Calculated properties

Q: What does HSE06 ΔSCF on r2SCAN geometries give for an In atom (with a share of the trapped electrons; neighbours O at 2.05, 2.14 and 2.18 Å; nearest metal In at 2.93 Å; 2.65 Å from the defect) at an O vacancy holding one H (charge -1; as H on metal; the missing O was bonded to 3 In and 1 Ga; nearest metals Ga at 2.0 Å, In at 2.2 Å, In at 2.3 Å, In at 2.7 Å and In at 3.0 Å) in underdense amorphous InGaZnO4 of density 5.53 g/cm³ (remark: not checked against measurements; a learned potential made the glass; metals trap two of the electrons, and in HSE06 such forms are almost never as stable as charge +1; without the cell's charged background, about 0.2 eV higher per unit of positive charge)?
A: The core-electron binding energy shift ΔCEBE of In 3d from the In mean in the defect-free film is -0.25 eV.